Computed values

Q: What does rev-vdW-DF2 give for the reaction AlH3(N(CH3)3)* → AlH2(N(CH3)3)* + H* on Rh(111) precovered with 1.3 hfac per nm² (1.57 nm² cell, hfac: hexafluoroacetylacetonate) (remark: this method missed its lab check on clean surfaces' barriers; the clean surface's value is doubtful; the clean surface's cell may differ in width)?
A: The change in transition-state energy from the clean surface, with both energies relative to the gas is -0.61 eV.

Task: estimate the RPBE//rev-vdW-DF2 result for elimination of one (CH₃)₃CN ligand from surface-bound Mo((CH₃)₃CN)2(N(CH₃)₂)2, leaving Mo((CH₃)₃CN)(N(CH₃)₂)2* and (CH₃)₃CN* on Mo(321) with a 16.2 B/nm² precoverage (supercell area of 1.67 nm²) (remark: the barrier may be far too high, as the path may not begin at the reactant's lowest pose; the surface itself rearranges; only an estimate, as no saddle converged; the clean surface's value is doubtful).
Answer: change in transition-state energy from the clean surface, with both energies relative to the gas 0.51 eV

Q: What does optB88-vdW//rev-vdW-DF2 give for the elementary step HCOOH* → CHOH* + O* on EtCp-covered Ru(101̄5) (1.8 EtCp nm⁻²) (supercell area of 1.69 nm²) (remark: the same calculation in rev-vdW-DF2 missed its lab check on clean surfaces' barriers; the clean surface was searched harder than the layer; the clean surface's cell may differ in width)?
A: The change in transition-state energy from the clean surface, with both energies relative to the gas is 0.04 eV.

Q: What does RPBE//rev-vdW-DF2 give for the loss of one H atom from adsorbed CH₃CH₂OH to the Ir(111) surface, leaving CH₃CH₂O* and H*, at a CH₂CHCH₂ precoverage of 2.9 per nm² (supercell area of 1.03 nm²) (remark: it binds differently on the clean surface)?
A: The change in transition-state energy from the clean surface, with both energies relative to the gas is 0.76 eV.